Simulation summary

When As4BiSn3 [Cmmm, orthorhombic] is calculated with r2SCAN+rVV10, the formation energy is -0.1 eV per atom.
We ran r2SCAN meta-GGA on Cs4Na2ScGaF12 [R-3m] and found that its formation energy is -3.3 eV per atom.
When Y2Ni4PtGe3 [P-4m2] is calculated with r2SCAN meta-GGA, the formation energy is -0.7 eV per atom.
When AlCoGaRh [F-43m, cubic] is calculated with r2SCAN meta-GGA, the formation energy is -0.6 eV per atom.
We ran r2SCAN meta-GGA on HfMo4Ta3 [P4/mmm, tetragonal] and found that its formation energy is -0.1 eV per atom.
When Al12Ru4Tb3 [P6_3/mmc, hexagonal] is calculated with r2SCAN meta-GGA, the formation energy is -0.7 eV per atom.
When BCo2Ga2Y [P4/mmm, tetragonal] is calculated with r2SCAN meta-GGA, the formation energy is -0.5 eV per atom.
When CNNi6Zn2 [P4/mmm, tetragonal] is calculated with r2SCAN meta-GGA, the formation energy is -0.1 eV per atom.